formula & system & theory & remark & result \\
\hline
the gas-phase abstraction Sc(Me-amd)3 + OH → Sc(CH3NC(CH2)NCH3)(Me-amd)2 + H2O & Me-amd: N,N'-dimethylacetamidinate & ωB97M-V//ωB97X-D3(BJ) & this method missed its lab check on activation energies & Δ‡H at 298 K (doublet PES, referenced to separated reactants) -18.2 kJ mol⁻¹ \\
homogeneous gas reaction In(CH$_3$)$_3$ + CF$_3$ → In(CH$_2$)(CH$_3$)$_2$ + CHF$_3$ (abstraction route) & - & ωB97M-V//ωB97X-D3(BJ) & this method missed its lab check on activation energies & Δ‡H at 298 K (doublet PES, referenced to separated reactants) 27.5 kJ mol⁻¹ \\
homogeneous gas reaction in which RhCl(CO)$_2$ oxidatively adds HF to afford RhHClF(CO)$_2$ & - & PBE0-D3(BJ)//ωB97X-D3(BJ) & the same calculation in ωB97M-V missed its lab check on activation energies & ΔH‡ (298 K, singlet path, vs. separated reactants) 57.7 kJ mol⁻¹ \\
the gas-phase protolysis TiBr2Cl2 + HCl → TiBrCl3 + HBr & - & r2SCAN-D4//ωB97X-D3(BJ) & the same calculation in ωB97M-V missed its lab check on activation energies & ΔH‡ (298 K, singlet path, vs. separated reactants) 38.8 kJ mol⁻¹ \\
the gas-phase oxidative addition Ir(CH2CHCH2)(CO)2 + SiH4 → IrH(CH2CHCH2)(SiH3)(CO)2 & - & CCSD(T)//ωB97X-D3(BJ) & the same calculation in ωB97M-V missed its lab check on activation energies; its basis overbinds saddles with such heavy atoms, so the barrier is probably too low & ΔH‡ (298 K, singlet path, vs. separated reactants) 0.6 kJ mol⁻¹ \\
the gas-phase silylation Hf(N(CH3)2)3Cp + Si2H6 → Hf(N(CH3)2)2(SiH3)Cp + SiH3N(CH3)2 & - & ωB97M-V//ωB97X-D3(BJ) & not checked against measurements & ΔH‡ (298 K, singlet path, vs. separated reactants) 72.4 kJ mol⁻¹ \\
homogeneous gas-phase protolytic reaction between SiH(CH$_3$)$_3$ and PH$_3$ producing CH$_3$SiH(CH$_3$)PH$_2$ and CH$_4$ & - & PBE0-D3(BJ)//ωB97X-D3(BJ) & the same calculation in ωB97M-V missed its lab check on activation energies & ΔH‡ (298 K, singlet path, vs. separated reactants) 252.5 kJ mol⁻¹ \\
Sb(N(CH$_3$)$_2$)2(SiH$_3$) + HN(CH$_3$)$_2$ product channel of the gas-phase Sb(N(CH$_3$)$_2$)3 + SiH$_4$ reaction & - & r2SCAN-D4//ωB97X-D3(BJ) & not checked against measurements & ΔH‡ (298 K, singlet path, vs. separated reactants) 101.5 kJ mol⁻¹ \\
gas-phase protonolysis MoOCl$_3$ + CH$_3$CH(CH$_3$)OH → MoO(CH$_3$CH(CH$_3$)O)Cl$_2$ + HCl & - & PW6B95-D3(BJ)//ωB97X-D3(BJ) & the same calculation in ωB97M-V missed its lab check on activation energies; the saddle lies below the separated products & Δ‡H at 298 K (doublet PES, referenced to separated reactants) -20.5 kJ mol⁻¹ \\
gas-phase abstraction from SiH$_3$N(CH$_3$)$_2$ by atomic oxygen to form SiH$_3$N(CH$_2$)(CH$_3$) and OH & - & r2SCAN-D4//ωB97X-D3(BJ) & the same calculation in ωB97M-V missed its lab check on activation energies & enthalpic barrier at 298 K from infinitely separated reactants along the triplet reaction path -48.5 kJ mol⁻¹ \\
the gas-phase ligand exchange BHCl2 + SiH4 → BH2Cl + SiH3Cl & - & r2SCAN-D4//ωB97X-D3(BJ) & not checked against measurements & ΔH‡ (298 K, singlet path, vs. separated reactants) 75.8 kJ mol⁻¹ \\
gas-phase ligand exchange MoHCp(CO)3 + SiH2Cl2 → MoCpCl(CO)3 + SiH3Cl & - & PBE0-D3(BJ)//ωB97X-D3(BJ) & not checked against measurements; part of the path wasn't followed, so the barrier may be higher & ΔH‡ (298 K, singlet path, vs. separated reactants) 152.9 kJ mol⁻¹ \\
insertion CrO$_2$Cl$_2$(g) + SiF$_2$(g) → CrO$_2$(SiClF$_2$)Cl(g) & - & r2SCAN-D4//ωB97X-D3(BJ) & the same calculation in ωB97M-V missed its lab check on activation energies & ΔH‡ (298 K, singlet path, vs. separated reactants) 2.5 kJ mol⁻¹ \\
homogeneous gas-phase protolytic reaction between TiF$_2$I$_2$ and HF producing TiF$_3$I and HI & - & ωB97M-V//ωB97X-D3(BJ) & this method missed its lab check on activation energies & ΔH‡ (298 K, singlet path, vs. separated reactants) 24.1 kJ mol⁻¹ \\
the gas-phase ligand exchange Ti(CH3)Cl3 + SiH3N(CH3)2 → Ti(N(CH3)2)(CH3)Cl2 + SiH3Cl & - & ωB97M-V//ωB97X-D3(BJ) & not checked against measurements & ΔH‡ (298 K, singlet path, vs. separated reactants) 31.0 kJ mol⁻¹ \\
homogeneous gas reaction in which MoO(CH$_3$)Cl$_3$ and Al(CH$_3$)$_3$ swap ligands to yield MoO(CH$_3$)$_2$Cl$_2$ and Al(CH$_3$)$_2$Cl & - & r2SCAN-D4//ωB97X-D3(BJ) & not checked against measurements & ΔH‡ (298 K, singlet path, vs. separated reactants) -23.8 kJ mol⁻¹ \\
the gas-phase protolysis SiCl4 + HBr → SiBrCl3 + HCl & - & PBE0-D3(BJ)//ωB97X-D3(BJ) & the same calculation in ωB97M-V missed its lab check on activation energies & ΔH‡ (298 K, singlet path, vs. separated reactants) 151.9 kJ mol⁻¹ \\
gas-phase oxidative addition Mo(EtCp)2 + H2O → MoH(EtCp)2(OH) & - & PW6B95-D3(BJ)//ωB97X-D3(BJ) & the same calculation in ωB97M-V missed its lab check on activation energies & enthalpic barrier at 298 K from infinitely separated reactants along the triplet reaction path 131.3 kJ mol⁻¹ \\
homogeneous gas reaction in which Ru(CH$_2$CHCH$_2$)$_2$ oxidatively adds CH$_3$OH to afford RuH(CH$_2$CHCH$_2$)$_2$(CH$_3$O) & - & PBE0-D3(BJ)//ωB97X-D3(BJ) & the same calculation in ωB97M-V missed its lab check on activation energies & ΔH‡ (298 K, singlet path, vs. separated reactants) 24.5 kJ mol⁻¹ \\
the gas-phase protolysis SnCl4 + (CH3)3CNH2 → Sn((CH3)3CNH)Cl3 + HCl & - & PBE0-D3(BJ)//ωB97X-D3(BJ) & the same calculation in ωB97M-V missed its lab check on activation energies; the saddle lies below the separated products & ΔH‡ (298 K, singlet path, vs. separated reactants) 26.1 kJ mol⁻¹ \\
the gas-phase ligand exchange SiBr4 + SiH2I2 → SiBr3I + SiH2BrI & - & PBE0-D3(BJ)//ωB97X-D3(BJ) & not checked against measurements & ΔH‡ (298 K, singlet path, vs. separated reactants) 154.0 kJ mol⁻¹ \\
the gas-phase protolysis Rh(MeCp)(chd) + CH3CH2OH → Rh(CH3CH2O)(chd) + MeCpH & MeCpH: 1-methylcyclopentadiene, chd: 1,3-cyclohexadiene & ωB97M-V//ωB97X-D3(BJ) & this method missed its lab check on activation energies; the saddle lies below the separated products & ΔH‡ (298 K, singlet path, vs. separated reactants) 130.7 kJ mol⁻¹ \\
the gas-phase protolysis VCl4 + N2H4 → V(NH2NH)Cl3 + HCl & - & PBE0-D3(BJ)//ωB97X-D3(BJ) & the same calculation in ωB97M-V missed its lab check on activation energies; the saddle lies below the separated products & Δ‡H at 298 K (doublet PES, referenced to separated reactants) -34.0 kJ mol⁻¹ \\
the gas-phase reaction Mo(cyclo[CH2CHCHCHCHCHCH])(CO)2 + Si(OH)2(OSiH3)2 → MoH(cyclo[CH2CHCHCHCHCHCH])(OSi(OH)(OSiH3)2)(CO)2 & second reactant: a molecular model of a geminal silanol; surface modeled: silica & PBE0-D3(BJ)//ωB97X-D3(BJ) & not checked against measurements & ΔH‡ (298 K, singlet path, vs. separated reactants) -17.5 kJ mol⁻¹ \\
formation of Ir(N(CH$_3$)$_2$)(CO)$_3$ and SiH$_3$CH$_2$CHCH$_2$ from Ir(CH$_2$CHCH$_2$)(CO)$_3$ and SiH$_3$N(CH$_3$)$_2$ by gas-phase ligand exchange & - & PW6B95-D3(BJ)//ωB97X-D3(BJ) & not checked against measurements; a far lower saddle may exist & ΔH‡ (298 K, singlet path, vs. separated reactants) 112.4 kJ mol⁻¹ \\
the gas-phase abstraction Rh(MeCp)(chd) + O → Rh(cyclo[C(CH2)CHCHCHCH])(chd) + OH & chd: 1,3-cyclohexadiene & PBE0-D3(BJ)//ωB97X-D3(BJ) & the same calculation in ωB97M-V missed its lab check on activation energies; the saddle lies below the separated products; a far lower saddle may exist & enthalpic barrier at 298 K from infinitely separated reactants along the triplet reaction path -98.3 kJ mol⁻¹ \\
gas-phase silylation Ni(acac)2 + SiH$_2$Cl$_2$ → Ni(SiHCl$_2$)(acac) + Hacac, with Hacac as the enol form of acetylacetone & Hacac: acetylacetone (enol), acac: acetylacetonate & PW6B95-D3(BJ)//ωB97X-D3(BJ) & not checked against measurements; a ground state's spin is unsure & ΔH‡ (298 K, singlet path, vs. separated reactants) 132.9 kJ mol⁻¹ \\
insertion GeCl$_4$(g) + GeH$_2$(g) → GeH$_2$ClGeCl$_3$(g) & - & CCSD(T)//ωB97X-D3(BJ) & the same calculation in ωB97M-V missed its lab check on activation energies; its basis overbinds saddles with such heavy atoms, so the barrier is probably too low & ΔH‡ (298 K, singlet path, vs. separated reactants) -2.7 kJ mol⁻¹ \\
homogeneous gas reaction in which SiF$_4$ and SiH(CH$_3$)$_3$ swap ligands to yield SiHF$_3$ and SiF(CH$_3$)$_3$ & - & CCSD(T)//ωB97X-D3(BJ) & not checked against measurements & ΔH‡ (298 K, singlet path, vs. separated reactants) 158.5 kJ mol⁻¹ \\
RuF₅ + HCOOH → Ru(HCOO)F₄ + HF (gas-phase protonolysis) & - & ωB97M-V//ωB97X-D3(BJ) & this method missed its lab check on activation energies & Δ‡H at 298 K (quartet path, vs. separated reactants) -57.9 kJ mol⁻¹ \\
the gas-phase protolysis Sn(CH3)2Cl2 + HCl → Sn(CH3)Cl3 + CH4 & - & CCSD(T)//ωB97X-D3(BJ) & the same calculation in ωB97M-V missed its lab check on activation energies; its basis overbinds saddles with such heavy atoms, so the barrier is probably too low & ΔH‡ (298 K, singlet path, vs. separated reactants) 122.3 kJ mol⁻¹ \\
gas-phase abstraction Rh(MeCp)(chd) + OH → Rh(cyclo[CH2CHCHCHCHCH])(MeCp) + H2O & chd: 1,3-cyclohexadiene & ωB97M-V//ωB97X-D3(BJ) & this method missed its lab check on activation energies; part of the path wasn't followed, so the barrier may be higher & Δ‡H at 298 K (doublet PES, referenced to separated reactants) -62.8 kJ mol⁻¹ \\